| crystal | space group | functional | calculated band gap Eg [eV] |
|---|---|---|---|
| K2SbTe3 | P4/nmm | r²SCAN+rVV10 | 0.00 |
| NbSe2Br2 | C2/m | DD-r²SCANH with spin-orbit coupling | 2.15 |
| Pa2CN | P4/mmm | r2SCAN meta-GGA | 0.00 |
| NiZrSe2 | P2_1/m | r2SCAN meta-GGA | 0.00 |
| AlHTe2 | Pm | r²SCAN+D4 | 1.78 |
| NaBeF3 | P-1 | HSE06 hybrid DFT | 9.58 |
| BeCH4I2 | Ama2 | r²SCAN+D3 | 4.65 |
| NaLiPdP2 | Cmcm | HSE06 hybrid DFT | 0.22 |